Calculated properties

Calculations on Ti3SnC (Cmcm) with r²SCAN yield a ⟨V_Bader⟩(Ti) of 11.4 Å^3, a ⟨V_Bader⟩(Sn) of 28.7 Å^3 and a ⟨V_Bader⟩(C) of 14.1 Å^3.
Calculations on hexagonal Al3 Ge2 Ir1 Sc3 (P-62m) with r²SCAN yield a ⟨V_Bader⟩(Sc) of 11.5 Å^3, a ⟨V_Bader⟩(Ir) of 37.5 Å^3, a ⟨V_Bader⟩(Al) of 8.3 Å^3 and a ⟨V_Bader⟩(Ge) of 29.9 Å^3.